amorphous InGaZnO4 of low density (4.75 g/cm³), In atom (with a share of the trapped electrons; neighbours O at 2.11, 2.21, 2.24 and 2.25 Å; nearest metal Zn at 2.58 Å; 1.52 Å from the defect) at an O vacancy (charge 0; the missing O was bonded to 1 In, 1 Ga and 1 Zn; nearest metals In at 1.5 Å, Zn at 1.7 Å, Ga at 2.7 Å, Zn at 2.9 Å and Zn at 3.5 Å) by r2SCAN meta-GGA (remark: such values missed their lab check, which had only other elements; a learned potential made the glass; includes a lasting rearrangement of the glass) → quadrupole coupling C_Q of ¹¹⁵In -236 MHz, field-gradient asymmetry η 0.55